Simulation summary

[r²SCAN+rVV10//rev-vdW-DF2] reaction Mo(EtCp)* + O* → Mo* + cyclo[C(CH2CH3)(O)CHCHCHCH]* on Mo(110) (remark: the same calculation in rev-vdW-DF2 missed its lab check; a lower path, on which other bonds change too, may exist): E_act vs. separately adsorbed reactants = 2.86 eV
[DLPNO-CCSD(T)/CBS//B3LYP-D4 plus ωB97M-V/SMD solvation with no outer waters] reaction [CrO₂(O₂)(H₂O)] + H₂O₂ ⇌ [CrO(O₂)₂(H₂O)] + H₂O in aqueous solution, ligand, in any protonation state: peroxide (remark: not checked against measurements, and ωB97M-V/SMD's mean absolute error on binding constants is 8.1 log units; a large T1 diagnostic): log K at 25 °C = 4.9
[optB88-vdW//rev-vdW-DF2] reaction TiCpCl3* → TiCl3* + (Cp)* on Si-terminated TiSi(210) (axes b < c < a) (remark: the same calculation in rev-vdW-DF2 missed its lab check; DFT didn't follow the whole path): ETS − EIS, with the adsorbed reactant as initial state = 0.79 eV, apparent activation energy relative to the gas-phase reactant = -1.37 eV
[ωB97M-V/SMD//B3LYP-D4] third transition state in the aqueous cleavage of the Si-N bond of Si(OH)3-N(SiH3)2 (a cluster model of silicon nitride) by two HF, 3 further explicit waters, etchant at 1 mol/L, its parts already together, associative path; at this point: H transfer: Wiberg bond order (WBO) of the silicon–nitrogen bond to the leaving group = 0.58, partial charge on the central Si from IAO population analysis = 1.88 e, intrinsic atomic orbital (IAO) charge of the departing nitrogen = -1.22 e
[r²SCAN-D4//ωB97X-D3(BJ)] gas-phase ion-pair formation e⁻ + SiF3(SMe) → SiF2(SMe)⁺ + F⁻ + e⁻ (remark: not checked against measurements): thermodynamic threshold energy at 0 K = 11.03 eV
[BEEF-vdW on rescaled rev-vdW-DF2 geometries] tetragonal MoSi₂(110) surface (Mo/Si-terminated) containing one Al-on-Si point defect at a depth of 2.3 Å (remark: the same calculation in rev-vdW-DF2 missed its lab check on pure metals): Al-for-Si substitution energy vs. solid aluminum and silicon = 0.22 eV, E_segr from a like site at 4.5 Å depth to this site (negative if exothermic) = 0.05 eV
[HSE06 on r²SCAN+rVV10 geometries] free-standing (110) slab of polar orthorhombic (Pca21) Hf₀.₅Zr₀.₅O₂ with 7 cation layers, polar axis c, Hf and Zr in alternate planes, bare (remark: this method missed its lab check; the k-mesh can miss a band edge): ionisation energy I from bulk Ev at the face with higher E_vac = 6.98 eV, ionization energy from the bulk VBM at the surface with the lower vacuum level = 6.83 eV
[harmonic transition-state theory on RPBE//rev-vdW-DF2] the reaction cyclo[CH(SiH)CHCHCHCH]* → cyclo[CH(Si)CHCHCHCH]* + H* on Ni/Si-terminated NiSi(010) (axes b < a < c) (remark: a lower minimum than the products' lies just after the saddle): log10 of the reverse rate constant in s⁻¹ at 300 °C, per site at unit coverages = 11.1
[scalar-relativistic r²SCAN] Al + Co system (two neutral atoms in free space), lowest electronic state found: highest occupied one-electron energy level at an internuclear separation of 0.45 Å = -4.69 eV, highest occupied one-electron energy level at an internuclear separation of 0.5 Å = -4.31 eV, highest occupied one-electron energy level at an internuclear separation of 0.6 Å = -4.05 eV, highest occupied one-electron energy level at an internuclear separation of 0.7 Å = -4.30 eV, highest occupied one-electron energy level at an internuclear separation of 0.8 Å = -3.90 eV, highest occupied one-electron energy level at an internuclear separation of 0.9 Å = -3.55 eV
[HSE06 on r²SCAN geometries] non-crystalline In-Zn oxide of metal composition In:Zn = 1:1, O atom (bonded to 3 In and 1 Zn; 3.74 Å from the defect) at an O vacancy (charge 0; the missing O was bonded to 2 In and 3 Zn; nearest metals Zn at 1.7 Å, In at 2.0 Å, Zn at 2.2 Å, Zn at 2.6 Å and In at 2.6 Å) (remark: such values missed their lab check; a learned potential made the glass; the sign means little, as η is near 1): ¹⁷O quadrupole coupling constant (C_Q) = 2.42 MHz
[rev-vdW-DF2] the reaction CH3CH(CH3)CH3* → CH3C(CH3)CH3* + H* on Ru(10-15): dTS(C-H), breaking bond = 1.44 Å, rigid-slab imaginary frequency at the first-order saddle point, given as a positive number = 673 cm^-1, Bader charge on the adsorbate in the transition state (net) = -0.02 e, ZPE(TS) − ZPE(reactant state) = -0.17 eV
[r²SCAN+rVV10] B3-type Al₀.₇₅Sc₀.₂₅N with Y at 8.33% cation-site occupancy, stress-free, one quasi-random Al32Sc12Y4N48 cell: effective coordination number around N = 3.7, average bond length lav of N = 1.956 Å
[r²SCAN ΔSCF] amorphous In-Ga-Zn-O (In:Ga:Zn = 2:3:1), metal with a share of the trapped electrons at interstitial H (charge -1; with two electrons trapped on metals) (remark: not checked against measurements; a learned potential made the glass; most sites may ionize in a larger cell; some sites include a lasting rearrangement of the glass; most sites are probably less stable than at charge +1): In 3d ΔBE spread (1σ over the 7 selected sites that are In) = 0.28 eV
[r²SCAN+rVV10] clean GaN(10-10), reaction Mg (adatom) + Ga (top layer) → Mg (top layer) + Ga (adatom) (an adatom's exchange into the top layer), 1.32 nm² cell: minimum possible magnitude of the imaginary frequency at the saddle point = 94 cm^-1
[binary-encounter-Bethe (BEB) theory on Hartree-Fock orbitals with an ωB97M-V threshold] gaseous LaBr3, name: lanthanum tribromide (remark: not checked against measurements; Hartree-Fock's electronic state may differ from DFT's): electron collisional ionisation rate coefficient in a Maxwellian plasma with kT_e = 2 eV = 6.2e-16 m³/s, electron collisional ionisation rate coefficient in a Maxwellian plasma with kT_e = 3 eV = 5.1e-15 m³/s, electron collisional ionisation rate coefficient in a Maxwellian plasma with kT_e = 5 eV = 3.1e-14 m³/s, electron collisional ionisation rate coefficient in a Maxwellian plasma with kT_e = 10 eV = 1.4e-13 m³/s
[r²SCAN+rVV10] initially bare Si0.5Ge0.5(100), with buckled dimers (p(2×2)), after adsorbing 6.5 HCl per nm², 1.23 nm² cell (remark: a rebuilt layer, which a real surface needn't reach; one random arrangement of the alloy): mean net atomic charge (Bader) of added H with 1 Si neighbors = -0.66 e, mean H-Si bond distance for added H coordinated to 1 Si = 1.484 Å
[r²SCAN+rVV10] polar orthorhombic (Pca21) ZrO₂ with Sn on 6.25% of the cation sites, stress-free, one quasi-random Zr30Sn2O64 cell: average Bader charge of Sn = 2.60 e, average Bader charge of Zr = 2.69 e, average Bader charge of O = -1.34 e
[B2GP-PLYP-D3(BJ)//ωB97X-D3(BJ)] gaseous MgClBr, name: bromochloromagnesium: vertical IE = 10.92 eV
[r²SCAN] non-crystalline In-Zn oxide of metal composition In:Zn = 1:5, Zn atom (bonded to 5 O; 3.49 Å from the defect) at an O vacancy (charge 0; the missing O was bonded to 3 In and 2 Zn; nearest metals In at 1.5 Å, Zn at 2.2 Å, Zn at 2.3 Å, In at 2.6 Å and In at 2.6 Å) (remark: such values missed their lab check; a learned potential made the glass): ⁶⁷Zn NMR quadrupolar coupling parameter C_Q = 13.0 MHz, asymmetry parameter η of the electric field gradient tensor = 0.78
[transition-state theory on r²SCAN+rVV10] wurtzite CoO(0001) with 5.7 bridging OH per nm² (a model of cobalt's native oxide), reaction HfCl4 → HfCl3* + Cl* at a full inhibitor layer of acetic acid (bound by AcOH + OH* → C2H3O2* + H2O; 5.7 per nm²), less one molecule per cell,, 1.40 nm² cell, gas at 10 Pa (remark: not checked against measurements; from a constrained structure, not a true saddle; with estimated vibrations): log₁₀ of the Arrhenius prefactor for the surface reaction starting from the adsorbed state, in s⁻¹, at 250 °C = 13.1, log10 of the rate constant from the adsorbed state in s⁻¹ at 250 °C = 10.0
[r²SCAN] tantalum in Im3̄m, in compression along [111], other stresses relaxed: ε_trans along [11̄0] at ε_axial = −0.8% = 0.3 %, ε_trans along [11̄0] at ε_axial = −2% = 0.7 %, ε_trans along [11̄0] at ε_axial = −4% = 1.5 %, ε_trans along [11̄0] at ε_axial = −6% = 2.5 %, ε_trans along [11̄0] at ε_axial = −8% = 3.3 %
[r²SCAN ΔSCF on r²SCAN+rVV10 geometries] bare monoclinic HfO2(001), surface O atom (bonded to H and 2 Hf; donating an H bond to Br; 0.1 Å above the adsorbate-free surface's top heavy atom) beside reacted HBr (split into Br (on Hf) and H (on O)), coverage 0.95 per nm² (remark: its lab check passed, but had no case like this; the surface is metastable, as it has a lower form; other products may be lower): O 1s BE (vs. E_vac of the adsorbate-free surface, one-point calibration to experiment) = 537.48 eV, O 1s chemical shift referenced to the substrate's own O 1s line = 1.43 eV, O 1s core-level shift excluding final-state screening, relative to the same line of the substrate = 0.44 eV, core-hole screening contribution to the O 1s BE shift relative to the substrate signal = 0.99 eV
[ωB97X-D3(BJ)] gaseous SiI(OMe)3⁺, doublet, cation of: iodotrimethoxysilane: minimum Hirshfeld α − β electron population of a single OMe ligand = 0.00, highest Hirshfeld spin population among the individual methoxo ligands = 0.06
[PBEsol at r²SCAN's lattice] α-alumina in R3̄c, (v_{O}–N_{O}) defect complex, charge -1, C1 symmetry, local vibrational mode: the only one (remark: its lab check passed, but had no case like this): harmonic vibrational wavenumber = 915 cm^-1
[rev-vdW-DF2] N_Zr in freestanding 1L ZrNCl (β phase) (remark: not checked against measurements): formation energy when neutral (from N2 gas and hcp Zr) = 10.25 eV
[optB88-vdW//rev-vdW-DF2] surface reaction cyclo[CH₂CH₂CH₂CH₂CH](ads) → cyclo[CH₂CH₂CH₂CHCH](ads) + H(ads) on Al₃Sc(111) with mixed Al/Sc termination (remark: not checked against measurements): surface reaction energy ΔE, each adsorbate in its own cell = -0.02 eV
[r²SCAN+rVV10] HCl adsorbed on bare Cu(100), coverage 0.99 per nm², intact (remark: at best metastable, as a reacted form is lower in r2SCAN+rVV10): energy cost of deforming the surface to its adsorbed geometry = 0.01 eV, deformation energy of the adsorbate = 0.01 eV, interaction energy (E_int) of the distorted fragments, adsorbate and surface = -0.32 eV, adsorption energy contribution from nonlocal vdW correlation = -0.14 eV, ZPE change on adsorption = 0.01 eV, highest adsorbate harmonic frequency = 2653 cm^-1
[r²SCAN] 3C-SiC in F-43m, I on C's site: Bader charge of the I atom in charge state +3 = -0.82 e, Bader charge of the I atom in charge state +2 = -0.81 e, Bader charge of the I atom in charge state +1 = -0.77 e
[r²SCAN] an O vacancy in amorphous In-Ga-Zn oxide (In:Ga:Zn = 3:1:1), mean over O sites bonded to 2 In + 1 Zn (remark: a learned potential made the glass; not checked against measurements): relative site energy versus the average O site (q = +2) = -0.10 eV
[HSE06 on r²SCAN geometries] amorphous InGaZnO₄ generated with a cooling rate of 270 K/ps, In atom (neighbours O at 2.13, 2.18, 2.19, 2.21 and 2.22 Å; nearest metal Zn at 3.12 Å; 2.1 Å from the defect) at an O vacancy (charge +1; the missing O was bonded to 1 In, 1 Ga and 2 Zn; nearest metals Ga at 1.8 Å, In at 2.1 Å, Zn at 2.3 Å, Zn at 2.5 Å and In at 3.6 Å) (remark: a learned potential made the glass; this form is never the stable one in HSE06): s-projected atomic spin population (PAW sphere) = 0.027 electrons, p-orbital spin population in the atom's PAW sphere = 0.025 electrons, spin-up minus spin-down d occupation in the atom's PAW sphere = 0.010 electrons
[GGA-PBEsol] low-cristobalite SiO₂(101) (single-silanol coverage: 4.9 nm⁻²), band of the O-H stretch of OH bonded to Hf and Si (one mode per cell) at the reacting site after the step O-HfCl3* + NH3 → O-HfCl2(NH2)* + HCl (earlier: HfCl4 binds at O-H and loses Cl as HCl), 1.6 nm² cell (remark: not checked against measurements; the product may have lower forms): out-of-plane IR intensity per cell = 13 km/mol
[LAK ΔSCF on r²SCAN geometries] amorphous Al2O3 between Mo(110) electrodes with 6.2 more O per nm², O atom (bonded to 3 Al at 1.77 to 2.07 Å; 1.7 Å from the defect's centre; 3.1 Å into the amorphous Al2O3 from the electrode's outer plane) at an O vacancy (3.9 Å into the amorphous Al2O3 from the electrode's outer plane) in a stack (remark: atoms' shifts narrowly missed their lab check; one small model of the interface; the stack has a lower, rebuilt form; includes a wider rearrangement of the stack; the oxide's binding energies are probably too high): BE(O 1s) from the Fermi level after calibration against a single measured line = 531.88 eV